Computed values

Task: estimate the r²SCAN+rVV10//rev-vdW-DF2 result for CH3OH adsorbed on Ru(0001) precovered with 5.9 CO per nm² (1.02 nm² cell) (remark: the same calculation in rev-vdW-DF2 missed its lab check on clean surfaces).
Answer: adsorption energy (negative values indicate binding) -1.21 eV and change in E_ads with respect to the pristine surface (positive = less strongly bound) -0.30 eV

Task: estimate the r²SCAN result for the complex formed by a Mg atom occupying an Al lattice site and an Al vacancy in wurtzite AlN (total magnetic moment 2 μB for q = -2 and 1 μB for q = -3) (remark: the pair isn't bound at some charges; this method missed its lab check).
Answer: trap level E_t − E_v (−2/−3) 2.39 eV and trap depth E_c − E_t (−2/−3) 2.51 eV